Simulation summary

Bi substituting for Pb in MgPbF6 in R-3 (1 in 4) was studied in r2SCAN, where its net spin moment of the cell equals 1 μB and its largest spin moment on one atom equals 0.195 μB.

Sn(P) in ordered In0.5Al0.5P0.25As0.75 in P-4m2, no. 115 (site fraction 1/4) was studied in PBEsol+D3(BJ) (remark: doubtful: the k-mesh, or the interpolation on it, may be too coarse), where its net spin moment of the cell equals 0.286 μB and its largest spin moment on one atom equals 0.097 μB.

Within LDA, F(O) (site 1 of 2) in beta-RbCO2 (site fraction 1/16) is found to have a net spin moment of the cell of 1 μB and a largest spin moment on one atom of 0.429 μB.

A neutral Al vacancy in Na3AlAs2 in Ibam (48-atom cell) was studied in r²SCAN+D3(BJ)-ATM, where its net spin moment of the cell equals 2.999 μB and its largest spin moment on one atom equals 0.335 μB.

Pb(In) in ordered In0.5Ga0.5Se in Pmma, no. 51 (site fraction 1/8) was studied in LDA (remark: doubtful), where its net spin moment of the cell equals 0.000 μB and its largest spin moment on one atom equals 0.000 μB.

Within r2SCAN, Cl(Se) (6-fold site) in SrCaMnSe3 in Cmcm, no. 63 (site fraction 1/18) (remark: not the ground state) is found to have a net spin moment of the cell of 29 μB and a largest spin moment on one atom of 4.270 μB.

Within PBEsol, V(Ge)⁰ in GeSi2 in P6_3/mmc, no. 194 (36 atoms/cell) (remark: doubtful: the moment doesn't fit the electron count, so bands are partly filled on this k-mesh) is found to have a net spin moment of the cell of 0.676 μB and a largest spin moment on one atom of 0.106 μB.

P(S) (next to 2 Cu and 1 V) in RbCu2VS4 in Ama2, no. 40 (site fraction 1/16) was studied in TASK, where its net spin moment of the cell equals 1 μB.